With HSE06, we obtain for Ca3GeO5 (space group P4/nmm) a calculated E_g^dir of 4.77 eV. Calculations on SrOsO5 (space group Pbcm) with HSE06 yield a calculated E_g^dir of 2.61 eV. With HSE06, we obtain for BaYAgTe3 (space group Cmcm) a calculated E_g^dir of 1.68 eV. Calculations on LiBaH3 (space group Pm-3m) with HSE06 yield a calculated E_g^dir of 3.65 eV. Calculations on K2TaF7 (space group P21/c) with HSE06 yield a calculated E_g^dir of 7.96 eV and a calculated energy gap including spin-orbit interaction of 7.89 eV. With r2SCAN+D4, we obtain for ThS2 (space group P63mc) a calculated E_g^dir of 3.23 eV. Calculations on ScZrBBr2 (space group R3m) with rev-vdW-DF2 yield a calculated E_g^dir of 0.17 eV. With HSE06, we obtain for NaReN2 (space group P6_3/mmc) a calculated E_g^dir of 2.62 eV. Calculations on CdRh2Se4 (space group Fd-3m) with HSE06 yield a calculated E_g^dir of 1.51 eV. Calculations on ZnTiN2 (space group P3m1) with HSE06+D3 yield a calculated E_g^dir of 2.57 eV, a calculated density of 5.73 g/cm³ and an energy above the convex hull of competing phases of 19 meV atom⁻¹. With r²SCAN, we obtain for NaGaF4 (space group Cmcm) a calculated E_g^dir of 6.05 eV. Calculations on Cs2IBr (space group Fm-3m) with HSE06 yield a calculated E_g^dir of 5.37 eV.